With r²SCAN-D4//ωB97X-D3(BJ), we obtain for the gas-phase dissociative electron attachment e⁻ + SbH2Cl → SbH2 + Cl⁻ (remark: not checked against measurements) a thermochemical threshold energy at 0 K of -0.37 eV.
Calculations on an O atom (bonded to 1 In, 1 Ga and 1 Zn at 1.87 to 2.12 Å) in low-density amorphous InGaZnO<sub>4</sub> (4.75 g/cm³) (melt-quench model no. 4, without defects) with r²SCAN with semicore states (remark: such values missed their lab check; a learned potential made the glass) yield a quadrupole coupling C_Q of ¹⁷O of 4.88 MHz.
With r²SCAN+rVV10, we obtain for a Pca2_1 HfO<sub>2</sub> (111) slab in vacuum (6 cation layers) (bulk polarization along c, pristine surfaces) (remark: not checked against measurements) a polar displacement in the film's middle as a share of the bulk's (along the bulk's direction) of 75 %, a polar displacement of the cations relative to the anions in the film's middle (in-plane magnitude) of 0.220 Å and a polar displacement of the cations relative to the anions in the film's middle (toward the positive face) of 0.065 Å.
Calculations on the reaction Al-O + NH3 → Al-NH2 + H-O of one molecule with one Al-O bond in Al<sub>2</sub>O<sub>3</sub> in non-crystalline form (in the product state for one representative 1.77 Å Al–O bond, attacked Al initially coordinated by 4 O, leaving O by 3 Al at 115° and 118° to that bond) with r²SCAN+rVV10 (remark: a learned potential made the glass; other bonds change too; the attacked bond doesn't fully break) yield a Bader charge of the attacked Al of 2.50 e, a Bader charge of the leaving O of -1.57 e, a Bader charge of the molecule's N of -1.70 e and a Bader charge of the transferred H of 0.64 e.